First-principles data

Formula & Symmetry & System & Method & Result \\
\hline
BaFe$_{2}$Se$_{3}$ & Pm & - & r2SCAN+rVV10 and PBEsol+U & elastic constant (C44) 22.5 GPa; elastic constant (C55) 9.6 GPa; elastic constant (C66) 21.5 GPa; elastic constant (C15) 2.9 GPa; elastic constant (C25) 1.0 GPa; elastic constant (C35) -2.3 GPa \\
SrC2O4·H2O & P-1 & electrons & HSE06 + spin-orbit coupling & highest power factor over relaxation time (300 K) 8.1 ×10¹⁰ W/(m K² s); highest power factor over relaxation time (600 K) 10 ×10¹⁰ W/(m K² s); highest power factor over relaxation time (900 K) 9.1 ×10¹⁰ W/(m K² s) \\